Calculated properties

formula & case & functional & ∠O–Cr–O [deg] \\
\hline
gaseous CrO2H(NMe2) & name: (dimethylamido)hydridodioxochromium & ωB97X-D3(BJ) & 117 \\